First-principles data

LAK on r2SCAN geometries predicts that the nearest metal to an H on metal at interstitial H (charge -1) in amorphous InGaZnO4 of low density (5.24 g/cm³) (remark: such values missed their lab check, which had only other elements; a learned potential made the glass; some sites include a lasting rearrangement of the glass; most sites probably have a lower form) has a 10-site mean of the magnitude of C_Q = eQV_zz/h for In-115 where the atom in question is In of 291 MHz, a ¹¹⁵In C_Q magnitude (min. of 10 In sites) of 197 MHz, a maximum magnitude of the ¹¹⁵In quadrupolar coupling constant C_Q over 10 In sites of 443 MHz, a ¹¹⁵In NQCC (C_Q) magnitude scatter (1σ, N = 10 In sites) of 88 MHz, a size of the quadrupole coupling C_Q of ¹¹⁵In (mean over the 5 sites where it's bonded to 4 O and 1 H) of 321 MHz and a size of the quadrupole coupling C_Q of ¹¹⁵In (mean over the 5 sites where it's bonded to 5 O and 1 H) of 261 MHz.